DFT results

Task: estimate the r2SCAN+rVV10 result for a surface Ir atom (bonded to 9 Ir, and to Ti of the adsorbate; 0.1 Å above the adsorbate-free surface's top heavy atom) beside the adsorbed product of the step Ti(NMe2)4 → Ti(NMe2)3* + NMe2* on clean Ir(111) (coverage = 0.98/nm2) (remark: the product may have lower forms).
Answer: minimum bond distance r_min(Ir–Ir) 2.68 Å, longest Ir–Ir bond 2.81 Å and bond length between surface Ir and adsorbate Ti 2.47 Å